ZnLuAlS4 [I-4, No. 82] was studied in PBEsol, where its formation energy equals -1.2 eV per atom. Al7PAs4Sb2 [R3m, No. 160] was studied in HSE06, where its formation energy equals -0.5 eV per atom. Nb2Ta2SSe7 [P3m1] was studied in rev-vdW-DF2, where its formation energy equals -0.9 eV per atom. ZrTa2SnSe8 [P2/m, No. 10] was studied in BEEF-vdW (remark: doubtful: it includes the strain energy of another functional's geometry), where its formation energy equals -0.8 eV per atom. ScAgSnS4 [Imma] was studied in PBEsol, where its formation energy equals -0.9 eV per atom. C18H12N2S2 [C2, No. 5] was studied in MACE-MPA-0+D3(BJ) (machine-learned potential), where its formation energy equals 0.0 eV per atom. Within MACE-MPA-0 (machine-learned potential), Co3Si [Pm-3m] is found to have a formation energy of -0.3 eV per atom. Within BEEF-vdW, Nb4MgC2As [P-6m2, No. 187] is found to have a formation energy of -0.5 eV per atom. Within HSE06, Cd5MgS3Te3 [Cm] is found to have a formation energy of -0.7 eV per atom. Ca2TaZrO6 [R3] was studied in WC (remark: doubtful: it includes the strain energy of another functional's geometry), where its formation energy equals -3.1 eV per atom. Within WC, MnFe5PtNi [Amm2, No. 38] (remark: doubtful: it includes the strain energy of another functional's geometry) is found to have a formation energy of 0.0 eV per atom. MnCo3 [P4/mmm, No. 123] was studied in r2SCAN, where its formation energy equals -0.1 eV per atom. Within MACE-MPA-0 (machine-learned potential), Ti4AlC2O [P-6m2, No. 187] is found to have a formation energy of -1.3 eV per atom. Within r2SCAN, AlIn5As6 [P31m] is found to have a formation energy of -0.4 eV per atom. TaTi2Se4Te2 [P3m1, No. 156] was studied in MACE-MPA-0 (machine-learned potential) (remark: doubtful: it includes the strain energy of another functional's geometry), where its formation energy equals -0.8 eV per atom. Tl3SbBr6 [Fm-3m, No. 225] was studied in r2SCAN, where its formation energy equals -0.9 eV per atom. Within SCAN, Li2GeCl4 [I4/mmm, No. 139] (remark: doubtful: it includes the strain energy of another functional's geometry) is found to have a formation energy of -1.3 eV per atom. Within SevenNet-l3i5 (machine-learned potential), YCo3 [R-3m, No. 166] is found to have a formation energy of -0.2 eV per atom. CuVAl [I4mm, No. 107] was studied in r2SCAN, where its formation energy equals -0.2 eV per atom. Within AM05, MgCuZn2Se4 [I-42m] (remark: doubtful: it includes the strain energy of another functional's geometry) is found to have a formation energy of -0.5 eV per atom. Within r2SCAN, Mn6C2O [Cmmm, No. 65] is found to have a formation energy of -0.4 eV per atom. Ba3ZnAlSn2 [Imm2, No. 44] was studied in BEEF-vdW, where its formation energy equals -0.5 eV per atom. Within PET-OMat-S+D3(BJ) (machine-learned potential), magnesium scandium sulfide [R-3m, No. 166] is found to have a formation energy of -1.7 eV per atom. Ca2Ag2ZnNi7 [Pm, No. 6] was studied in MACE-MPA-0 (machine-learned potential), where its formation energy equals -0.1 eV per atom.